First-principles data

Calculations on a shorted capacitor of polar (Pca21) Hf0.5Zr0.5O2 (111) between Ru(0001) electrodes (6 cation planes thick, ordered alloy, hcp Ru strained to fit the film, abrupt single-domain model, polarization counted from cubic fluorite, with Y in place of all the outermost cations and 1/2 O removed for each outermost cation at its top interface, polarized toward the top interface) with LDA on r²SCAN+rVV10 geometries (remark: not checked against measurements) yield an electron barrier shift ΔΦe at the upper interface (nonstoichiometric minus stoichiometric) of 0.02 eV.